Simulation summary

When ordered In0.5Ga0.5VO4 (space group C2/m) is calculated with DFT-HSE06, the calculated E_g is 4.87 eV.

When bct indium (uniaxially strained by +0.8% along [110]) is calculated with HISS, the calculated E_g is 0.00 eV. As measured, unstrained In (I4/mmm) has a band gap of 0 eV (a metal, no gap).

We ran DFT-PBEsol on Cu2ZnSiSe2Te2 (space group Fmm2) (remark: doubtful: the gap is so narrow that the bands may be crossed or inverted) and found that its calculated E_g is 0.03 eV.

We ran GW (G0W0 from r²SCAN) on RbTaF6 (space group Fm-3m) (+3% uniaxial strain along [111], other dimensions held) and found that its calculated E_g is 11.38 eV.